DFT results

| crystal | symmetry | system | method | volume [Å³/atom] |
|---|---|---|---|---|
| Nb2O2IBr3 | P1 | uniaxial strain ε = +2% along [010] | r²SCAN+D3(BJ) | 24 |